Computed values

Q: What does PBE0-D3(BJ)//ωB97X-D3(BJ) give for gaseous Rh(C2H4)2 (name: bis(ethylene)rhodium) (remark: not checked against measurements)?
A: The vertical ionization energy is 7.01 eV, the vertical electron affinity is 0.87 eV, the adiabatic electron affinity is 0.99 eV and the anion vertical detachment energy is 1.13 eV.

Q: What does B2GP-PLYP-D3(BJ)//ωB97X-D3(BJ) give for gaseous Co(SiCl3)(CO)3 (name: tricarbonyl(trichlorosilyl)cobalt) (remark: not checked against measurements; the double hybrid and the other functionals disagree; spin-contaminated; an electronic state is unsure)?
A: The vertical ionization energy is 9.46 eV.